compound  space group  functional  bandwidth of hyperbolic dispersion [eV]  average imaginary part of the interband relative permittivity (800–2500 nm)
Hf₃Ni₂Zn₉  No. 71  r2SCAN  0.00  41